Compound; Space group; System; Method; Remark; Result
SiH(NMe2)3 adsorbed on bare Pt(111); -; undissociated, 0.94 molecules/nm²; vdW-DF2; at best metastable, as a reacted form is lower in r2SCAN+rVV10; shortest interfacial H-Pt bond, adsorbate H to substrate Pt 1.74 Å
reaction WCl5(g) + 9 SiH3Cl(g) → WSi2(s) + 7 SiCl2(g) + 27/2 H2(g); -; -; RPBE//rev-vdW-DF2; this method missed its lab check, putting depositions too far uphill; "reaction energy from total electronic energies 5.17 eV; Δ_rG at 200 °C, p_i = 1 bar for every gas -1.68 eV; Δ_rG at 300 °C, p_i = 1 bar for every gas -2.94 eV; Δ_rG at 400 °C, p_i = 1 bar for every gas -4.22 eV"
an adlayer of NH on Al-terminated NiAl(100); -; 1.0 nm² cell; r²SCAN+rVV10//rev-vdW-DF2; not checked against measurements; E_form per adsorbate (mean, 1.0 nm⁻², reference states NH3(g), H2(g)) -0.86 eV
clean NiSi(010) (Pnma setting, b the shortest axis); -; "C atom (in C2F3O; bonded to O and C, and to Si and Ni of the surface) of reacted CF3COOH (split into OH (on Si) and C2F3O (on Ni and Si)), surface coverage 0.89 nm⁻²"; PBEsol ΔSCF on r²SCAN+rVV10 geometries; "its lab check passed, but had no case like this; the thin slab distorts; the surface is metastable, as it has a lower form; other products may be lower"; binding energy E_b of the carbon 1s level with respect to the Fermi energy after calibration to one experimental line 284.64 eV
tetragonal (P42/nmc) HfO2 with Y on 3.12% of the cation sites and F on 1.56% of the anion sites; -; stress-free, one quasi-random Hf31YO63F cell; DFT (PBEsol); not checked against measurements; "shortest cell edge in the pseudocubic setting 5.056 Å; middle pseudocubic lattice parameter 5.056 Å; longest pseudocubic axis 5.177 Å"
reaction C3F8⁺(g) → C2F5(g) + CF3⁺(g); -; parent molecule: octafluoropropane; ωB97M-V//ωB97X-D3(BJ); not checked against measurements; 0 K dissociation energy 0.73 eV
indium gallium zinc oxide (InGaZnO4); #10; lithium dopant on a zinc site paired with a hydrogen interstitial, Ga and Zn ordered in rows, charge 0, C1 symmetry, local vibrational mode: the highest of 3, mainly a stretch of O-H; DFT (r2SCAN); rough, as the stretch pulls hard on its neighbours; "vibrational frequency in the harmonic approximation 3039 cm^-1; harmonic wavenumber with deuterium substituted for the hydrogen atom of the defect 2219 cm^-1; harmonic LVM frequency with one ¹⁶O located 1.00 Å from the defect H replaced by ¹⁸O 3028 cm^-1"
Ru(0001) surface, no adsorbates or surface termination groups; -; reaction N2H4 → NH2* + NH2* (dissociative adsorption), slab model with a 1.01 nm² lateral cell; r²SCAN+rVV10; not checked against measurements; "precursor-state adsorption energy before reaction (negative = bound) -1.89 eV; ΔE_rxn from the separated reactants to the product -3.60 eV"
Co(C3H3NS)(H2O)5²⁺ (aq); -; "octahedral, quartet, ligand bound by 1 ring N; ligand, in any protonation state: thiazole"; B3LYP-D4/C-PCM with no outer waters; -; "length of the O–H bond to the most positive H atom 0.971 Å; vibrational zero-point energy 471.2 kJ mol⁻¹; coordination number of Co 6"
gas-phase reaction Si(CH3)3(OCH(CH2N(CH3)2)(CH3)) → Si(CH3)3(OC(CH2)(CH3)) + HN(CH3)2; -; -; r²SCAN+rVV10//PBE0-D3(BJ); not checked against measurements; reaction enthalpy at 298 K 60.2 kJ mol⁻¹
wurtzite GaN; P63mc; Fe on Ga's site next to interstitial H, charge +1, spin 5/2, about C3v symmetry, nucleus: N with 1 H at 1.01 Å and 3 Ga at 1.95 Å, 3.06 Å from the atom with the most spin; r²SCAN on HSE06 geometries; -; "¹⁴N nuclear quadrupole coupling constant 1.74 MHz; net spin within the atom's Voronoi cell 0.025 electrons"
a stack of amorphous Al2O3 on amorphous InGa3Zn2O8; -; interface 2; TASK; "one small model of the interface; the same calculation in HSE06 missed its lab check"; "VBO, E_VBM(a-InGa3Zn2O8) − E_VBM(a-Al2O3) -0.27 eV; CBO, CBM of a-Al2O3 minus CBM of a-InGa3Zn2O8 3.67 eV"
wurtzite GaN with Lu on 16.7% of the cation sites; -; stress-free, one quasi-random Ga40Lu8N48 cell, single domain; hybrid DFT (HSE06); the same calculation in r2SCAN+rVV10 missed its lab check; "d33 6.4 pm/V; d31 -2.8 pm/V; d15 -3.4 pm/V; film piezoelectric modulus d33,f under substrate clamping, along c 4.24 pm/V"
amorphous In-Ga-Zn-O (In:Ga:Zn = 5:1:3); -; In atom (bonded to 6 O at 2.10 to 2.31 Å), quenched sample no. 2, free of defects; DFT (r2SCAN); "such values missed their lab check, which had only other elements; a learned potential made the glass"; "¹¹⁵In nuclear quadrupole coupling constant (C_Q) -98 MHz; quadrupolar asymmetry parameter η_Q 0.36"
4H-carborundum; #186; oxygen dopant on a carbon site paired with a phosphorus dopant on a silicon site, 4H polytype, charge +2, spin 1/2, on the hexagonal site of C and the quasi-cubic site of Si, about Cs symmetry, nucleus: Si with 4 C at 1.87 to 1.92 Å, 3.09 Å from the atom with the most spin, mean of 2 alike; hybrid DFT (HSE06); the isotropic part lacks core polarization; "eigenvalue of A(²⁹Si) closest to zero -10.4 MHz; ²⁹Si hyperfine parameter A_2 (principal values ordered by magnitude) -11.0 MHz; largest-magnitude principal value of the ²⁹Si hyperfine tensor -13.9 MHz"
anatase polymorph of TiO2 with 4 In and 4 Sb incorporated substitutionally at Ti sites for every 8 formula units; -; stress-free I-4m2 cell, most stable atomic arrangement found; r²SCAN+rVV10; not checked against measurements; "⟨Sb–X⟩ bond length 1.987 Å; effective coordination number (ECoN) of Sb 6; ⟨In–X⟩ bond length 2.131 Å; effective coordination number (ECoN) of In 5.6"
the aqueous cleavage of the Si-O bond of SiF3-OSi(OH)3 (a cluster model of SiO2) by HF with H3O⁺; -; 3 further explicit waters, etchant at 1 mol/L, its parts already together, associative path; DLPNO-CCSD(T)/CBS//B3LYP-D4 plus ωB97M-V/SMD solvation; this method missed its lab check; "G_rel of the 3rd intermediate (adduct, T = 25 °C, zero at isolated reactants) 29.8 kJ mol⁻¹; free energy of the Si–O bond-breaking transition state TS4 relative to the isolated reactants at 25 °C 43.6 kJ mol⁻¹; Gibbs free energy change from the separated reactants to the product complex at 25 °C 34.1 kJ mol⁻¹"
a Si dangling bond (backed by two N and one O) near the interface of Si4O5N2 on Si(001); -; 4.1 Å into the amorphous Si4O5N2 from interface 1, total charge 0, reaction: Si• + HF → Si-F + H; RPBE; "one path at one site in one model; not checked against measurements"; "forward reaction barrier 2.14 eV; reverse activation energy 1.33 eV; reaction energy (negative = exothermic) 0.82 eV"
a free-standing (001) film of 6 cation layers cut from polar orthorhombic (Pca21) HfO2; -; polar axis c, at -1.5% biaxial strain, bare, faces named by its polarization as cut; one-shot HSE06 on r²SCAN+rVV10 orbitals and geometries; "not checked against measurements; the film left that phase as it relaxed, and what it became depends on the search"; "(E_slab − N·E_bulk)/(2A), with E_bulk at the same strain as the slab 1.345 J m⁻²; formation energy from unstrained monoclinic (P21/c) bulk 453.7 meV per cation"
amorphous In-Ga-Zn oxide (In:Ga:Zn = 3:1:1); -; "Ga atom (bonded to 4 O; 2.93 Å from the defect) at an O vacancy holding two H (charge +2; as one H on metal and a hydroxyl; the missing O was bonded to 2 In and 2 Zn; nearest metals In at 2.0 Å, Zn at 2.2 Å, In at 2.4 Å, Zn at 2.7 Å and Zn at 3.1 Å)"; LAK on r²SCAN geometries; "such values missed their lab check; a learned potential made the glass"; quadrupole interaction constant C_Q of the ⁷¹Ga nucleus 22.1 MHz
tBuCOOH adsorbed on amorphous SiO2 with 4.1 OH per nm²; -; undissociated, 0.69 molecules/nm²; ωB97M-V//r²SCAN+rVV10; "the same calculation in r2SCAN+rVV10 missed its lab check; one small patch, and a learned potential made the glass; the surface is metastable, as it has a lower form"; ΔE_ads (negative means binding) -1.30 eV
the reaction Mo(NH)(OH)* → MoO(NH)* + H* on Mo/N-terminated β-Mo2N(001); -; -; optB88-vdW//rev-vdW-DF2; this method puts whole depositions too far uphill; reaction energy relative to isolated adsorbed species, without coadsorbate interactions -0.57 eV
the gas-phase reaction AlCl2(acac) → AlCl2 + acac; -; acac: acetylacetonato; a collision-limit estimate on r²SCAN-D4//PBE0-D3(BJ); not checked against measurements; "log10 of the upper-bound first-order rate constant (s⁻¹) in the high-pressure limit at 200 °C -42.1; log10 of the upper-bound first-order rate constant (s⁻¹) in the high-pressure limit at 300 °C -31.0; log10 of the upper-bound first-order rate constant (s⁻¹) in the high-pressure limit at 400 °C -23.3"
oxygen vacancy in amorphous indium–gallium–zinc oxide (In:Ga:Zn atomic ratio 1:3:6); -; Δμ = 0 relative to ½O2, E_F = CBM, sample 4 with 154 atoms; hybrid DFT (HSE06); "a learned potential made the glass; not checked against measurements"; E_form (q = 0, most stable site) 2.59 eV